r2SCAN meta-GGA predicts that LiBiTiSnO6 (space group R3) (+1.5% uniaxial strain along [11-20]) (remark: doubtful) has a directionally averaged hole effective mass (harmonic mean) of 2.726 mₑ.